Calculated properties

Q: What does HSE06 give for C₃Cd₂N₆Zn (C2/m) (-1% biaxial strain in the (010) plane)?
A: The calculated band gap is 3.6 eV.

Q: What does LDA give for CaLaRu₂Sn₂ (P4mm)?
A: The density of states within about 0.2 eV of the Fermi level is 0.663 states/eV per atom.